{"compound": "cubic ordered Sr0.25Ca0.75O", "space_group": "Pm-3m, no. 221", "method": "OFR2", "formation energy [eV atom⁻¹]": -2.95}